Computed values

## the reaction Ta((CH3)3CN)(CH3NCH2)(N(CH3)2)2* → Ta((CH3)3CN)(N(CH3)2)2* + CH3NCH2* on Si-terminated TaSi2(10-12)
RPBE//rev-vdW-DF2 results
remark: this method puts whole depositions too far uphill
reaction energy (each species adsorbed separately): -0.74 eV

## amorphous In-Ga-Zn-O (In:Ga:Zn = 3:1:2), O atom (neighbours Zn at 1.98 Å (which has 4 O), Zn at 2.08 Å (4 O), In at 2.14 Å (6 O), In at 2.16 Å (6 O)), defect-free quenched configuration #6
HSE06 ΔSCF on r2SCAN geometries results
remark: not checked against measurements; a learned potential made the glass
core-level O 1s binding-energy shift (relative to its element's mean in the defect-free film): -0.09 eV

## gas-phase dissociative electron attachment e⁻ + Ru(EtCp)Me(CO)2 → Ru(EtCp)(CO)2⁻ + CH3
ωB97M-V//ωB97X-D3(BJ) results
remark: not checked against measurements
thermochemical threshold energy at 0 K: 0.65 eV

## diamond cubic Si [Fd-3m], Sn on Si's site next to interstitial Si, charge +2, atom: Sn with 5 Si at 2.52 to 2.84 Å, part of the defect
PBEsol ΔSCF on r2SCAN geometries results
remark: such values missed their lab check, which had only other elements; one k-point can split like atoms by about 0.3 eV
core-level Sn 3d binding-energy shift (relative to Sn on Si's site at charge 0): 0.82 eV

## columbium [Im-3m], freestanding NW (wire axis ∥ [111], D = 0.49 nm), 3-atom repeat unit, axial transport at 300 K
RPBE on rescaled r2SCAN geometries results
remark: not checked against measurements; functionals differ widely on its moments
ballistic conductance (Fermi level shifted by -0.2 eV): 3.68 G₀
ballistic conductance (Fermi level shifted by -0.1 eV): 3.16 G₀
ballistic conductance (Fermi level shifted by +0.1 eV): 4.71 G₀
ballistic conductance (Fermi level shifted by +0.2 eV): 3.27 G₀

## amorphous In-Ga-Zn-O (In:Ga:Zn = 1:3:2), O atom (bonded to 2 In and 1 Ga; 2.72 Å from the defect) at interstitial H (charge +1; as a hydroxyl; nearest metals Ga at 2.5 Å, In at 2.6 Å, Zn at 2.7 Å, Ga at 2.9 Å and Ga at 3.3 Å)
LAK on r2SCAN geometries results
remark: such values missed their lab check; a learned potential made the glass
quadrupole coupling C_Q of ¹⁷O: 5.06 MHz

## wurtzite AlN with Mg on 12.5% of the cation sites and Ti on 12.5% of the cation sites, stress-free, one quasi-random Al36Mg6Ti6N48 cell, uniform polarization reversal through the layered hexagonal structure
r2SCAN+rVV10 results
remark: this method missed its lab check; real films switch at far lower fields
intrinsic coercive field from the path's steepest slope (forward): 17.0 MV/cm
intrinsic coercive field from the path's steepest slope (backward): 17.1 MV/cm

## gaseous RhMe, name: methylrhodium
ωB97X-D3(BJ) results
remark: a ground state's spin is unsure
zero-point energy: 0.943 eV
lowest harmonic wavenumber: 525 cm-1
highest harmonic wavenumber: 3102 cm-1

## non-crystalline SiO2 with 4.1 surface OH groups per square nanometer, HfCl4 adsorbed on a full inhibitor layer of pivalic acid (bound by tBuCOOH + OH* → C5H9O2* + H2O; 2.8 per nm²), less one molecule per cell,, in-plane cell area 1.45 nm²
transition-state theory on optB88-vdW//r2SCAN+rVV10 results
remark: not checked against measurements; one patch of a glass that a learned potential made; the slab has a lower form; with estimated vibrations
Arrhenius activation energy of molecular desorption (250 °C): 1.25 eV
log10 of the rate constant of molecular desorption in s⁻¹ (150 °C): 2.6
log10 of the rate constant of molecular desorption in s⁻¹ (250 °C): 5.4
log10 of the rate constant of molecular desorption in s⁻¹ (350 °C): 7.4

## non-crystalline InGaZnO4 carrying 6.9 OH per nm² of surface, Mg atom (in HMgO; bonded to O, and to 3 O of the surface) of the adsorbed product of the step O-Mg(C5H5)* + H2O → O-Mg(OH)* + CpH (earlier: MgCp2 binds at O-H and loses Cp as CpH), at a coverage of 0.86/nm²
r2SCAN+rVV10 results
remark: one small patch, and a learned potential made the glass; the surface is metastable, as it has a lower form; the product may have lower forms
bond length Mg-O: 1.99 Å
shortest bond length Mg-O (to the surface): 2.00 Å
longest bond length Mg-O (to the surface): 2.15 Å
height above the adsorbate-free surface's top heavy atom: -0.5 Å

## molybdenum monophosphide [P-6m2], isolated 0.8 nm thick (0001) slab, 5 atomic planes, Mo termination on each side, ordered O adsorption on the top surface at 5.5 atoms nm⁻², [11-20] transport at 300 K
PBEsol on rescaled r2SCAN geometries results
remark: not checked against measurements
ballistic conductance per width: 6.24 G₀/nm
ballistic conductance per cross-sectional area: 0.612 ×10¹⁵ S/m²
ratio to the bulk's ballistic conductance per area: 0.975
ratio to the bulk's conductivity (at the same constant relaxation time): 0.429

## atomic N adsorbed on hydroxylated monoclinic HfO2(-111), with 2.3 terminal OH and 2.3 bridging OH per nm², coverage 0.76 per nm²
r2SCAN+rVV10 results
remark: not checked against measurements; a bond of the surface opens
adsorption energy (negative if bound): -1.66 eV
adsorption energy (against half a free N2 molecule): 3.13 eV

## amorphous MoO3 with 4.1 OH per nm² (a model of molybdenum's native oxide), reaction O-H* + MoCl5 → O-MoCl4* + HCl at a full inhibitor layer of ethanol (bound by EtOH + OH* → C2H5O* + H2O; 3.4 per nm²), less one molecule per cell,, 1.46 nm² cell
optB88-vdW//r2SCAN+rVV10 results
remark: not checked against measurements; one patch of a glass that a learned potential made
reaction energy (from the separated reactants to the adsorbed products): -1.12 eV

## SiCl3OCH(CH2N(CH3)2)(CH3)(ad) → dmap(ad) + SiCl3(ad) on the Ni/Si termination of NiSi(111), dmap: 1-dimethylamino-2-propoxide
rev-vdW-DF2 results
remark: this method missed its lab check; it probably has a faster way to split; only an estimate, as no saddle converged
activation barrier from the adsorbed reactant: 1.10 eV
energy of the transition state relative to the gas-phase reactant: -0.39 eV

## rhodium monosilicide [Pnma], bound B–vacancy pair, with the vacancy on the Si site,, B coordinated by 6 Rh and 2 Si
PBEsol on rescaled r2SCAN geometries results
remark: not checked against measurements
binding energy of interstitial B to the vacancy (positive if they attract, without zero-point energy): 2.62 eV
binding energy of interstitial B to the vacancy (positive if they attract, with zero-point energy from r2SCAN): 2.66 eV

## B-doped Si3Ge (P-4m2, 1.5×10²¹ cm⁻³, 12.5% of Ge sites substituted), ordered alloy, neutral dopants in a periodic supercell, undoped r2SCAN lattice parameters, without SOC
r2SCAN results
remark: not checked against measurements
shift of the valence band edge on doping (aligned at the host's cores): 0.116 eV
spectral weight kept by the valence band edge: 98 %
share of the valence band edge on B: 3.8 %
shift of the conduction band edge on doping (aligned at the host's cores): 0.124 eV
spectral weight kept by the conduction band edge: 83 %
share of the conduction band edge on B: 1.0 %